Calculated properties

Within r2SCAN meta-GGA, Ge5SSe2Te2 in R3m (remark: doubtful: the gap is so narrow that the bands may be inverted) is found to have an orientationally averaged effective hole mass (harmonic average) of 0.371 m_e.

Within r2SCAN meta-GGA, Sc₂SeS₂ in Fdd2, orthorhombic is found to have an orientationally averaged effective hole mass (harmonic average) of 0.490 m_e, a G_VRH of 39.42 GPa, a Young's modulus E in the Hill approximation of 96.39 GPa, an ω_max(Γ) of the simulation cell of 349.6 1/cm, a mixing energy relative to Sc₂S₃ and Sc₂Se₃ in the Fddd structure of 7.994 meV/atom and a Poisson's ratio (Voigt–Reuss–Hill average) of 0.223.